With HSE06 hybrid DFT, we obtain for β-lithium beryllium silicate a formation energy of -2.73 eV/atom.
With r2SCAN+rVV10, we obtain for La₃NiGa₁₀ (space group Immm, orthorhombic) a formation energy of -0.68 eV/atom.
With r2SCAN meta-GGA, we obtain for Fe₂Co₃Al (space group P3̄m1, trigonal) a formation energy of -0.34 eV/atom.
Calculations on Ga₂TeS₂ (space group I4₁md, tetragonal) with r2SCAN meta-GGA yield a formation energy of -0.70 eV/atom.
Calculations on Tb5Te6 (space group C2/m) with r2SCAN+rVV10 yield a formation energy of -1.65 eV/atom.
Calculations on BaMgSi (space group Pnma) with HSE06 hybrid DFT yield a formation energy of -0.40 eV/atom.
With r2SCAN0, we obtain for BaY2F8 (space group C2/m) a formation energy of -4.55 eV/atom.
Calculations on Ti₂CF (space group R3̄m, rhombohedral) with r2SCAN meta-GGA yield a formation energy of -1.59 eV/atom.